Relaxed structures from a DFT study of Ge on P's site at the B core of the 30° Shockley partial in BP (F-43m)

They can include metastable forms and reference structures, such as a clean host or a free molecule. Learned potentials proposed many of the starting structures, and made any amorphous part.

The defect in the perfect supercell (B288GeP287, charge -1), relaxed in r2SCAN:
576
Lattice="16.6672 -15.714 0 16.6672 15.714 0 0 0 12.8304" pbc="T T T"
P 16.667 -13.75 0
B 18.518 -13.095 0
P 12.963 -11.131 0
P 18.519 -11.131 0
B 14.815 -10.476 0
B 20.37 -10.476 0
P 9.26 -8.512 0
P 14.815 -8.512 0
P 20.372 -8.512 0
B 11.111 -7.857 0
B 16.667 -7.857 0
B 22.223 -7.857 0
P 11.111 -5.893 0
P 16.667 -5.893 0
P 22.215 -5.892 0.006
B 7.408 -5.238 0
B 12.963 -5.238 0
B 18.518 -5.238 0
B 24.059 -5.241 0.004
P 7.408 -3.274 0
P 12.963 -3.274 0
P 18.519 -3.274 0
P 24.074 -3.273 0.002
B 3.704 -2.619 0.001
B 9.26 -2.619 0
B 14.815 -2.62 0
B 20.371 -2.619 0
B 25.924 -2.603 0.004
P 3.704 -0.655 0
P 9.26 -0.655 0
P 14.816 -0.656 0
P 20.371 -0.655 0
P 31.482 -0.656 0
P 25.923 -0.648 0.006
B -0.001 0 0
B 5.556 0 0
B 11.112 -0.001 0.001
B 16.668 0 0
B 22.223 0 0
B 27.778 0 0
P 5.556 1.964 0
P 11.112 1.963 0.001
P 16.667 1.964 0
P 22.223 1.964 0
P 27.779 1.963 0
B 7.408 2.619 0
B 12.966 2.613 0.004
B 18.519 2.619 0
B 24.075 2.62 0
B 29.63 2.619 0
P 7.409 4.584 0
P 12.966 4.574 0.003
P 18.519 4.583 0
P 24.074 4.584 0
B 9.26 5.238 0
B 14.816 5.238 0.001
B 20.371 5.238 0
B 25.927 5.238 0
P 20.371 7.203 0
B 16.667 7.857 0.001
B 22.223 7.857 0
P 11.099 9.83 0.006
P 16.676 9.822 0.003
P 22.224 9.821 0
B 18.525 10.475 0.004
P 18.52 12.44 0.001
B 14.815 13.094 0
B 15.74 -13.095 1.604
P 15.741 -11.131 1.604
P 21.297 -11.13 1.604
B 12.037 -10.476 1.604
B 17.592 -10.476 1.604
P 12.037 -8.512 1.604
P 17.593 -8.512 1.604
P 23.15 -8.511 1.604
B 8.334 -7.857 1.604
B 13.889 -7.857 1.604
B 19.444 -7.857 1.604
P 8.334 -5.893 1.604
P 13.889 -5.893 1.603
P 19.441 -5.893 1.606
P 25 -5.892 1.604
B 10.186 -5.238 1.604
B 15.74 -5.239 1.603
B 21.29 -5.239 1.606
B 26.857 -5.241 1.613
P 4.631 -3.274 1.604
P 10.186 -3.274 1.604
P 15.741 -3.275 1.604
P 21.296 -3.274 1.605
P 26.851 -3.273 1.604
B 6.482 -2.619 1.604
B 12.038 -2.62 1.604
B 17.593 -2.619 1.604
B 23.148 -2.618 1.604
B 28.705 -2.62 1.603
P 0.926 -0.655 1.604
P 6.482 -0.654 1.604
P 12.038 -0.656 1.604
P 17.593 -0.655 1.604
P 23.148 -0.654 1.605
P 28.704 -0.656 1.604
B 2.777 0 1.604
B 8.334 0 1.604
B 13.891 -0.003 1.605
B 19.445 0 1.604
B 24.999 0.007 1.606
B 30.556 0 1.604
P 2.778 1.964 1.604
P 8.334 1.965 1.604
P 13.891 1.96 1.605
P 19.445 1.964 1.604
P 24.999 1.968 1.606
P 30.556 1.963 1.604
B 4.63 2.619 1.604
B 10.186 2.619 1.604
B 15.742 2.619 1.604
B 21.297 2.62 1.604
B 26.852 2.62 1.604
P 10.186 4.584 1.603
P 15.741 4.584 1.604
P 21.297 4.584 1.604
P 26.852 4.583 1.604
B 6.482 5.238 1.604
B 12.039 5.238 1.603
B 17.594 5.238 1.604
B 23.149 5.239 1.603
P 12.035 7.204 1.6
P 17.593 7.202 1.604
P 23.149 7.203 1.603
B 8.334 7.857 1.603
B 13.889 7.857 1.603
B 19.445 7.857 1.604
P 13.887 9.822 1.6
P 19.449 9.821 1.605
B 15.742 10.475 1.603
B 21.3 10.476 1.605
P 15.741 12.44 1.603
B 17.593 13.094 1.604
P 16.667 -13.75 3.208
B 18.518 -13.095 3.208
P 12.963 -11.131 3.208
P 18.519 -11.131 3.208
B 14.815 -10.476 3.208
B 20.371 -10.476 3.208
P 9.26 -8.511 3.208
P 14.815 -8.512 3.208
P 20.371 -8.512 3.208
B 11.111 -7.857 3.208
B 16.666 -7.858 3.208
B 22.222 -7.857 3.208
P 11.112 -5.893 3.208
P 16.664 -5.893 3.208
P 22.221 -5.892 3.208
B 7.409 -5.238 3.208
B 12.963 -5.239 3.208
B 18.514 -5.239 3.208
B 24.074 -5.239 3.208
P 7.408 -3.274 3.208
P 12.964 -3.275 3.208
P 18.518 -3.274 3.208
P 24.075 -3.274 3.208
P 29.629 -3.275 3.208
B 3.704 -2.619 3.208
B 9.26 -2.619 3.208
B 14.816 -2.621 3.208
B 20.369 -2.619 3.208
B 25.927 -2.618 3.208
P 3.704 -0.655 3.208
P 9.26 -0.655 3.208
P 14.816 -0.658 3.208
P 20.37 -0.654 3.208
P 25.925 -0.653 3.208
P 31.482 -0.656 3.208
B -0.001 -0.001 3.208
B 5.556 0 3.208
B 11.112 0 3.208
B 16.668 -0.001 3.208
B 22.222 0.001 3.208
B 27.778 0 3.208
P 5.556 1.965 3.208
P 11.112 1.964 3.208
P 16.668 1.964 3.208
P 22.222 1.965 3.208
P 27.778 1.964 3.208
B 7.408 2.619 3.208
B 12.964 2.618 3.208
B 18.52 2.619 3.208
B 24.073 2.624 3.208
B 29.63 2.619 3.208
P 7.408 4.584 3.208
P 12.963 4.584 3.208
P 18.519 4.583 3.208
P 24.074 4.586 3.208
B 9.261 5.238 3.208
B 14.815 5.239 3.208
B 20.371 5.238 3.208
B 25.927 5.239 3.208
P 9.26 7.204 3.208
P 14.813 7.204 3.208
P 20.371 7.202 3.208
B 11.113 7.857 3.208
B 16.667 7.857 3.208
B 22.224 7.857 3.208
P 11.109 9.823 3.208
P 16.666 9.822 3.208
P 22.226 9.822 3.208
B 12.963 10.475 3.208
B 18.52 10.476 3.208
P 18.519 12.44 3.208
B 14.815 13.094 3.208
B 15.74 -13.095 4.811
P 15.741 -11.131 4.811
P 21.297 -11.13 4.811
B 12.037 -10.476 4.811
B 17.592 -10.476 4.811
P 12.037 -8.512 4.811
P 17.593 -8.512 4.811
P 23.15 -8.511 4.812
B 8.334 -7.857 4.812
B 13.889 -7.857 4.812
B 19.444 -7.857 4.811
P 8.335 -5.893 4.812
P 13.889 -5.893 4.812
P 19.441 -5.893 4.81
P 25 -5.892 4.812
B 10.186 -5.238 4.812
B 15.74 -5.239 4.812
B 21.29 -5.239 4.809
B 26.858 -5.242 4.803
P 4.631 -3.274 4.811
P 10.186 -3.274 4.811
P 15.741 -3.275 4.812
P 21.296 -3.274 4.811
P 26.851 -3.274 4.812
B 6.482 -2.619 4.811
B 12.038 -2.62 4.811
B 17.593 -2.619 4.812
B 23.148 -2.618 4.811
B 28.705 -2.62 4.812
P 0.926 -0.655 4.812
P 6.482 -0.654 4.811
P 12.038 -0.656 4.811
P 17.593 -0.655 4.812
P 23.148 -0.654 4.811
P 28.704 -0.656 4.812
B 2.778 0 4.811
B 8.334 0 4.811
B 13.891 -0.003 4.81
B 19.445 0 4.812
B 24.999 0.007 4.809
B 30.556 0 4.812
P 2.778 1.964 4.811
P 8.334 1.965 4.812
P 13.891 1.96 4.81
P 19.445 1.964 4.812
P 24.999 1.968 4.81
P 30.556 1.963 4.811
B 4.63 2.619 4.811
B 10.186 2.619 4.811
B 15.742 2.619 4.811
B 21.297 2.62 4.812
B 26.852 2.62 4.811
P 10.186 4.584 4.812
P 15.741 4.584 4.811
P 21.297 4.584 4.812
P 26.852 4.583 4.811
B 6.482 5.238 4.812
B 12.039 5.238 4.812
B 17.594 5.238 4.811
B 23.149 5.239 4.812
P 12.035 7.204 4.816
P 17.593 7.202 4.811
P 23.149 7.203 4.812
B 8.334 7.857 4.812
B 13.889 7.857 4.813
B 19.445 7.857 4.811
P 13.886 9.822 4.816
P 19.449 9.821 4.81
B 15.742 10.475 4.812
B 21.3 10.476 4.81
P 15.741 12.44 4.812
B 17.593 13.094 4.811
P 16.667 -13.75 6.415
B 18.518 -13.095 6.415
P 12.963 -11.131 6.415
P 18.519 -11.131 6.415
B 14.815 -10.476 6.415
B 20.37 -10.476 6.415
P 9.26 -8.512 6.415
P 14.815 -8.512 6.415
P 20.372 -8.512 6.415
B 11.111 -7.857 6.415
B 16.667 -7.857 6.415
B 22.222 -7.857 6.416
P 11.111 -5.893 6.415
P 16.667 -5.893 6.415
P 22.215 -5.892 6.41
B 7.408 -5.238 6.415
B 12.963 -5.238 6.415
B 18.518 -5.239 6.415
B 24.059 -5.241 6.412
P 7.408 -3.274 6.415
P 12.963 -3.274 6.415
P 18.519 -3.274 6.415
P 24.074 -3.273 6.414
P 29.629 -3.276 6.417
B 3.704 -2.619 6.415
B 9.26 -2.619 6.415
B 14.815 -2.62 6.415
B 20.371 -2.619 6.415
B 25.924 -2.603 6.412
P 3.704 -0.655 6.415
P 9.26 -0.655 6.415
P 14.816 -0.656 6.415
P 20.371 -0.655 6.415
P 31.482 -0.656 6.416
P 25.923 -0.648 6.41
B -0.001 0 6.415
B 5.556 0 6.415
B 11.112 -0.001 6.415
B 16.668 0 6.415
B 22.223 0 6.415
B 27.778 0 6.416
P 5.556 1.964 6.415
P 11.112 1.963 6.415
P 16.667 1.964 6.415
P 22.223 1.964 6.415
P 27.779 1.964 6.415
B 7.408 2.619 6.415
B 12.966 2.613 6.411
B 18.519 2.619 6.415
B 24.075 2.62 6.415
B 29.63 2.619 6.415
P 7.409 4.584 6.416
P 12.966 4.574 6.412
P 18.519 4.583 6.415
P 24.074 4.584 6.415
B 9.26 5.238 6.416
B 14.815 5.238 6.415
B 20.371 5.238 6.415
B 25.927 5.238 6.415
P 9.261 7.204 6.417
P 14.812 7.204 6.419
P 20.371 7.203 6.415
B 11.112 7.86 6.421
B 16.667 7.857 6.415
B 22.223 7.857 6.415
P 11.099 9.83 6.41
P 16.676 9.822 6.412
P 22.224 9.821 6.415
B 12.961 10.475 6.421
B 18.525 10.475 6.411
P 18.52 12.44 6.415
B 14.815 13.094 6.416
B 15.741 -13.095 8.019
P 15.741 -11.131 8.019
P 21.298 -11.13 8.019
B 12.037 -10.476 8.019
B 17.593 -10.476 8.019
P 12.037 -8.512 8.019
P 17.594 -8.512 8.019
P 23.154 -8.509 8.02
B 8.334 -7.857 8.019
B 13.889 -7.857 8.019
B 19.445 -7.857 8.019
P 8.334 -5.893 8.019
P 13.889 -5.893 8.019
P 19.445 -5.893 8.019
P 24.999 -5.884 8.005
B 10.185 -5.238 8.019
B 15.741 -5.239 8.019
B 21.297 -5.239 8.019
B 26.814 -5.211 7.954
P 4.63 -3.274 8.019
P 10.186 -3.274 8.019
P 15.741 -3.275 8.019
P 21.298 -3.274 8.019
P 26.844 -3.275 8.005
B 6.481 -2.619 8.019
B 12.037 -2.619 8.019
B 17.593 -2.619 8.019
B 23.149 -2.619 8.019
B 28.703 -2.625 8.021
P 0.927 -0.654 8.019
P 6.481 -0.655 8.019
P 12.038 -0.655 8.019
P 17.593 -0.655 8.019
P 23.149 -0.656 8.019
P 28.704 -0.661 8.02
B 2.778 0 8.019
B 8.333 -0.001 8.019
B 13.89 -0.001 8.019
B 19.445 0 8.019
B 25.001 0.001 8.019
B 30.556 0 8.02
P 2.778 1.965 8.019
P 8.333 1.963 8.019
P 13.89 1.962 8.019
P 19.445 1.964 8.019
P 25 1.964 8.019
P 30.556 1.963 8.019
B 4.63 2.619 8.019
B 10.185 2.618 8.018
B 15.742 2.619 8.019
B 21.297 2.619 8.019
B 26.853 2.619 8.019
P 10.186 4.581 8.019
P 15.74 4.583 8.019
P 21.297 4.583 8.019
P 26.852 4.583 8.019
B 6.482 5.238 8.02
B 12.044 5.227 8.008
B 17.593 5.238 8.019
B 23.149 5.239 8.019
P 12.034 7.186 8.025
P 17.592 7.203 8.019
P 23.149 7.203 8.019
B 8.338 7.86 8.021
B 13.886 7.86 8.022
B 19.445 7.857 8.019
P 13.904 9.83 8.025
P 19.446 9.821 8.018
B 15.753 10.473 8.008
B 21.298 10.476 8.019
P 15.743 12.44 8.019
B 17.594 13.095 8.018
P 16.67 -13.747 9.623
B 18.52 -13.093 9.623
P 12.963 -11.132 9.623
P 18.521 -11.129 9.623
B 14.815 -10.476 9.623
B 20.372 -10.475 9.623
P 9.259 -8.512 9.623
P 14.815 -8.512 9.623
P 20.374 -8.511 9.623
B 11.111 -7.857 9.623
B 16.667 -7.857 9.623
B 22.225 -7.856 9.623
P 11.111 -5.893 9.623
P 16.667 -5.893 9.623
P 22.228 -5.891 9.623
B 7.408 -5.238 9.623
B 12.963 -5.238 9.623
B 18.518 -5.239 9.623
B 24.081 -5.239 9.623
P 7.408 -3.274 9.623
P 12.963 -3.274 9.623
P 18.519 -3.274 9.623
P 24.077 -3.276 9.623
P 29.648 -3.275 9.623
B 3.703 -2.62 9.623
B 9.259 -2.619 9.623
B 14.815 -2.62 9.623
B 20.371 -2.62 9.623
B 25.93 -2.624 9.623
P 3.703 -0.656 9.623
P 9.26 -0.655 9.623
P 14.816 -0.656 9.623
P 20.372 -0.655 9.623
P 25.927 -0.66 9.623
P 31.489 -0.649 9.623
B 0.003 0.006 9.623
B 5.554 -0.002 9.623
B 11.112 0 9.623
B 16.668 0 9.623
B 22.223 0 9.623
B 27.779 -0.002 9.623
P 5.554 1.961 9.623
P 11.112 1.964 9.623
P 16.667 1.964 9.623
P 22.223 1.964 9.623
P 27.778 1.962 9.623
B 7.403 2.614 9.623
B 12.965 2.618 9.623
B 18.519 2.619 9.623
B 24.075 2.62 9.623
B 29.63 2.618 9.623
P 7.404 4.575 9.623
P 12.963 4.581 9.623
P 18.518 4.583 9.623
P 24.074 4.584 9.623
B 9.247 5.228 9.623
B 14.815 5.238 9.623
B 20.371 5.238 9.623
B 25.927 5.238 9.623
P 9.267 7.186 9.623
P 14.813 7.204 9.623
P 20.371 7.203 9.623
B 11.112 7.774 9.623
B 16.667 7.857 9.623
B 22.223 7.857 9.623
Ge 11.112 9.821 9.623
P 16.669 9.822 9.623
P 22.223 9.821 9.623
B 13.041 10.503 9.623
B 18.52 10.475 9.623
P 18.519 12.44 9.623
B 14.82 13.11 9.623
B 15.741 -13.095 11.227
P 15.741 -11.131 11.227
P 21.298 -11.13 11.227
B 12.037 -10.476 11.227
B 17.593 -10.476 11.227
P 12.037 -8.512 11.227
P 17.594 -8.512 11.227
P 23.154 -8.509 11.226
B 8.334 -7.857 11.227
B 13.889 -7.857 11.227
B 19.445 -7.857 11.226
P 8.334 -5.893 11.227
P 13.889 -5.893 11.226
P 19.445 -5.893 11.226
P 24.999 -5.884 11.241
B 10.185 -5.238 11.227
B 15.741 -5.239 11.226
B 21.297 -5.239 11.227
P 4.63 -3.274 11.227
P 10.186 -3.274 11.227
P 15.741 -3.275 11.227
P 21.298 -3.274 11.227
P 26.844 -3.275 11.241
B 6.481 -2.619 11.227
B 12.037 -2.619 11.227
B 17.593 -2.619 11.227
B 23.149 -2.619 11.226
B 28.703 -2.625 11.224
P 0.927 -0.654 11.227
P 6.481 -0.655 11.227
P 12.038 -0.655 11.227
P 17.593 -0.655 11.227
P 23.149 -0.656 11.227
P 28.704 -0.661 11.226
B 2.778 0 11.227
B 8.333 -0.001 11.227
B 13.89 -0.001 11.227
B 19.445 0 11.227
B 25.001 0.001 11.227
B 30.556 0 11.226
P 2.778 1.965 11.227
P 8.333 1.963 11.227
P 13.89 1.963 11.227
P 19.445 1.964 11.227
P 25 1.964 11.226
P 30.556 1.963 11.227
B 4.63 2.619 11.227
B 10.185 2.618 11.227
B 15.742 2.619 11.227
B 21.297 2.619 11.227
B 26.853 2.619 11.226
P 10.186 4.582 11.226
P 15.74 4.584 11.226
P 21.297 4.583 11.227
P 26.852 4.583 11.226
B 6.482 5.238 11.226
B 12.044 5.228 11.238
B 17.593 5.238 11.227
B 23.149 5.239 11.227
P 12.034 7.186 11.22
P 17.592 7.203 11.226
P 23.149 7.203 11.227
B 8.338 7.86 11.224
B 13.886 7.86 11.224
B 19.445 7.857 11.227
P 13.903 9.83 11.22
P 19.446 9.821 11.227
B 15.753 10.473 11.238
B 21.298 10.476 11.227
P 15.743 12.44 11.226
B 17.594 13.095 11.228
B 26.814 -5.211 11.292
P 29.629 -3.276 12.828
P 9.261 7.204 12.828
P 14.812 7.204 12.827
B 11.112 7.86 12.825
B 12.961 10.475 12.825
